Calculated properties

At the transition-state theory on HSE06-D3(BJ)//r2SCAN+rVV10 level, the reaction Mo(CO)6 → MoC6O6(NH2)* (in which the surface's Si-N bond parts, with what it took from the surface in brackets) at a full inhibitor layer of acetic acid (bound by AcOH + NH2* → C2H3O2* + NH3; 4.3 per nm²) on amorphous Si3N4 with 4.3 NH2 and 4.3 NH per nm² (1.16 nm² cell, gas at 10 Pa) (remark: not checked against measurements; its edge-sharing tetrahedra may be unusually reactive; one patch of a glass that a learned potential made; the slab has a lower form; with estimated vibrations) shows a base-10 logarithm of the unimolecular rate constant from the adsorbed state in s⁻¹ at 250 °C of -3.9.